Simulation summary

With revPBE, we obtain for Sc2In4AlGaN8 [Amm2, #38] (remark: doubtful: it includes the strain energy of another functional's geometry) an energy of mixing ΔE_mix (reference states: ScIn2GaN4 and ScIn2AlN4, both in space group Cmmm) of -1.106 meV/atom.